## Ge3Sn2S3Se2 (space group R3m), external pressure of 2 GPa
r2SCAN results
remark: without LO-TO splitting
highest zone-center phonon frequency: 261 cm-1

## Na2LiRhH6 (space group P-3m1), +1.6% biaxial strain in the (0001) plane, other dimensions held
PBEsol results
remark: without LO-TO splitting
highest zone-center phonon frequency: 1891 cm-1

## ZnCu4S4Te (space group I-4)
r2SCAN results
remark: without LO-TO splitting
highest zone-center phonon frequency: 327 cm-1

## Ru5Ni (space group P-6m2), external pressure of 10 GPa
PET-OMat-S (machine-learned potential) results
remark: without LO-TO splitting
highest zone-center phonon frequency: 287 cm-1

## RbScC2O6 (space group R-3)
HSE06 results
remark: without LO-TO splitting
highest zone-center phonon frequency: 1463 cm-1

## BaLaCuS4 (space group I4mm)
MACE-MPA-0 (machine-learned potential) results
remark: without LO-TO splitting
highest zone-center phonon frequency: 302 cm-1

## Ga4As2BiP (space group I-4), +1.6% biaxial strain in the (110) plane, other dimensions held
PET-OMat-S (machine-learned potential) results
remark: without LO-TO splitting
highest zone-center phonon frequency: 295 cm-1

## LiAgTe (space group F-43m)
LDA results
remark: without LO-TO splitting
highest zone-center phonon frequency: 220 cm-1

## HfNbWC2 (space group R3m)
PBEsol results
remark: without LO-TO splitting
highest zone-center phonon frequency: 635 cm-1

## CrCo3 (space group Pm-3m)
LDA results
remark: without LO-TO splitting
highest zone-center phonon frequency: 276 cm-1

## Cu3Sc3SeS5 (space group P31m), using the Cu3Al3SeS5 cell parameters
r2SCAN results
remark: without LO-TO splitting
highest zone-center phonon frequency: 453 cm-1

## BaCu2O4 (space group I41/a)
r2SCAN results
remark: without LO-TO splitting
highest zone-center phonon frequency: 675 cm-1